TiO2 (P6222), P3221 before optimization / GGA-PBEsol / energy relative to the P63/mmc structure 8.61 meV/atom